{"formula": "tetragonal Ni2HfSi2 (100) surface", "sg": "No. 129", "case": "film 3.7 angstroms in thickness", "xc": "PET-OMat-S (machine-learned potential)", "E_surf [J m-2]": 1.81}